Simulation summary

| Crystal | System | Functional | Remark | Segregation energy from a substitutional site in bulk IrAl (negative if bound) [eV] |
|---|---|---|---|---|
| Si substituting for Ir at the Σ5 (310)[001] symmetric tilt grain boundary in IrAl with the CsCl structure | X_Ir substitutional at the GB, distance to GB plane 2.1 Å, one X atom per 0.85 nm² | r2SCAN | not checked against measurements | -0.88 |